| Formula | Space group | Method | Remark | Energy of mixing from SiAsS and SnAsS in the P-1 structure [meV/atom] |
|---|---|---|---|---|
| Sn3SiAs4S4 | P1 | LDA | doubtful: it includes the strain energy of another functional's geometry | 7.461 |
| SnSiAs₂S₂ | #1 | vdW-DF2 | doubtful: the cell and its end members may not have kept one structure | 4.084 |